formula, symmetry, case, functional, result
V2CoRuGeAs, "P21/m, No. 11", "double counting: fixed, bands: pbesol, kelvin: 600", PBEsol+DMFT at 600 K with a fixed double counting, "minimum of the magnetic-ion character at the VBM and at the CBM (DMFT, 0 if gapless or if the gap is set by a wide band) 0.00 %"
La2NiInO6, "P21/c, No. 14", -, r²SCAN+U, calculated band gap 0.95 eV
V2SF4, "P4/nmm, No. 129", -, r²SCAN+U, calculated band gap 1.05 eV
CoPd5Te, "P4/mmm, No. 123", -, r²SCAN, rigidity modulus 50 GPa; Young's modulus 134 GPa
Pb3ZrO5, Pca21, -, r²SCAN+rVV10, V/N 17.6 Å^3/atom
Cu2ZnO3, "I-4m2, No. 119", -, r²SCAN+U, total magnetic moment per atom 0.00 μB per atom
Na2Mg6(CO3)7, "P321, No. 150", -, HSE, calculated smallest direct gap 7.16 eV; ρ 2.92 g/cm^3; energy above the convex hull of competing phases 13 meV per atom
SrMo2O4, "P4/mmm, No. 123", no spin, r²SCAN, V/N 12.2 Å^3/atom
Bi3GaTe6, "P31m, No. 157", -, r²SCAN+rVV10, ρ 7.05 g/cm^3; energy above the convex hull of competing phases 42 meV per atom; energy of cohesion 2.82 eV/atom
RaBa2HfO5, "P4mm, No. 99", -, r²SCAN, ρ 7.65 g/cm^3; energy of cohesion 6.11 eV/atom
Li4O(O2), "C2/m, No. 12", -, r²SCAN, ρ 2.12 g/cm^3; energy of cohesion 3.80 eV/atom
Sr3LaNb3O12, "R3, No. 146", -, r²SCANh, calculated band gap 4.59 eV